* CrGe<sub>2</sub>F<sub>6</sub> (P-1, No. 2): LDA+U net magnetization 0.44 Bohr magnetons per atom
* TaMn2Si (Fm-3m), (110) surface, 8.2 Å film: r²SCAN net magnetization 0.62 Bohr magnetons per atom
* Y2NiF8 (C2/m), (110) surface, 5.5 Å film: DFT-LDA net magnetization 0.18 Bohr magnetons per atom
* PdCoSi (P4/nmm, No. 129), (100) surface, 10.5 Å film: GGA-PBEsol net magnetization 0.13 Bohr magnetons per atom
* AlNiRuMn (F-43m, No. 216), (110) surface, 8.2 Å film: HSE net magnetization 1.15 Bohr magnetons per atom
* NiPd<sub>2</sub>CoFe<sub>4</sub> (I4/mmm, No. 139): BEEF-vdW net magnetization 1.73 Bohr magnetons per atom
* NiPt<sub>2</sub>Fe<sub>3</sub> (P4/mmm, No. 123), (110) surface, 11.2 Å film: r²SCAN net magnetization 1.82 Bohr magnetons per atom
* Mn<sub>4</sub>GeS<sub>8</sub> (F-43m, No. 216), (001) surface, 13.9 Å film: GGA-PBEsol net magnetization 0.29 Bohr magnetons per atom
* RhCs<sub>4</sub>O<sub>4</sub> (I4/m, No. 87), (100) surface, 12.9 Å film: r2SCAN+D3(BJ) (remark: not the ground state) net magnetization 0.33 Bohr magnetons per atom
* TaRuO4 (I41md), (100) surface, 10.2 Å film: GGA-PBEsol net magnetization 0.05 Bohr magnetons per atom
* Ni<sub>3</sub>Co (R-3m, No. 166), (10-10) surface, 5.6 Å film: GGA-PBEsol net magnetization 0.96 Bohr magnetons per atom
* U<sub>2</sub>N<sub>2</sub>Te (I4/mmm, No. 139): GGA-PBEsol net magnetization 0.80 Bohr magnetons per atom